Calculated properties

optB86b-vdW+SOC predicts that GeMn5 [Cmmm] has a density of states within about 0.2 eV of the Fermi level of 1.126 states/eV per atom, a largest spin moment on one atom of 2.423 μB and a largest orbital moment on one atom, in size of 0.011 μB. r2SCAN gives the (100) surface of CeCu2Si2 [I4/mmm] (4.0 Å film) a density of states within about 0.2 eV of the Fermi level of 1.953 states/eV per atom. r2SCAN+rVV10 predicts that InPd3Sn [C2/m] has a density of states within about 0.2 eV of the Fermi level of 0.290 states/eV per atom. r2SCAN gives Ge2La3Pt4 (110) [C2/m] (film 8.0 angstroms in thickness) a density of states within about 0.2 eV of the Fermi level of 0.637 states/eV per atom.